crystal  symmetry  case  functional  remark  result  lab value
TaPtAl2(010) surface  Pmc21  film 17.0 angstroms in thickness  DFT-r2SCAN  -  mean density of states in a window of roughly ±0.2 eV centred on EF 0.569 states/eV per atom  -
Rb2SnI6  Fm-3m  -  DFT (LDA)  -  bulk modulus B 17 GPa  -
rutile germanium(IV) oxide(100) surface  P42/mnm  film 8.9 angstroms in thickness  DFT-r2SCAN  doubtful: it includes the strain energy of another functional's geometry  surface energy per unit area 1.23 J/m^2  -
YSc4Ga2N7  Cm  -  SevenNet-0 (machine-learned potential)  -  mean atomic volume 11.6 Å3/atom  -
alpha-gallium sesquioxide(0001) surface  -  film 4.5 angstroms in thickness  HSE06@PBE  -  theoretical band gap 4.11 eV  bulk Ga2O3 (α, corundum, R-3c): band gap = 5.1 eV
Pb8SeS3Te4  I4/mmm  -  DFT-HSE06  doubtful: it includes the strain energy of another functional's geometry  alloy formation enthalpy from the P4/mmm parent compounds Pb2SeTe and Pb2STe -0.355 meV atom⁻¹  -
Zn2TiSnO6  R3  -  DFT-r2SCAN  doubtful: it includes the strain energy of another functional's geometry  alloy formation enthalpy from the R3c parent compounds ZnTiO3 and ZnSnO3 12.50 meV atom⁻¹  -
ordered Hf0.5Zr0.5O2(100) surface  P21  film 10.1 angstroms in thickness  DFT-PBE  doubtful: it includes the strain energy of another functional's geometry  surface energy per unit area 1.71 J/m^2  -
VAg3(111) surface  Pm-3m  film 7.2 angstroms in thickness  DFT-PBE  -  net spin moment 0.88 μB per atom  -
CrB-type ScSi  Cmcm  (001) surface, 5.5 Å film  DFT-PBE  -  workfunction 3.64 eV  -
Nb6BiSb  Pm-3  In substituting for Sb, 1 in 4  DFT-r2SCAN  -  ΔE_sub 1.26 eV  -
Si3GeO8  Cmmm  -  revPBE  -  theoretical widest gap in the density of states around EF 4.086 eV; theoretical energy gap between occupied and unoccupied states 4.086 eV  -
Li4Mg2SiSn  Cmm2  -  DFT-PBEsol  -  theoretical energy gap between occupied and unoccupied states 0.034 eV  -
CNH6F  R3m  freestanding sheet, thickness of 2 layers  PBEsol+D3(BJ)  doubtful  theoretical band gap 3.63 eV  -
InGaAlAs3(010) surface  Imm2  film 8.2 angstroms in thickness  PBE0@PBE  -  electron affinity 3.39 eV  -
bismuth tellurium chloride  P63mc  freestanding sheet, thickness of 3 layers  DFT (LDA)  doubtful  ionization potential (IP) 7.10 eV  -